First-principles data

HSE06 run on SrCd2Bi2 [P-3m1] finished: bulk modulus = 36 GPa
optB86b-vdW run on Sb2Sc3Se [Immm, #71] finished: DOS near EF (about ±0.2 eV) = 0.391 states/eV per atom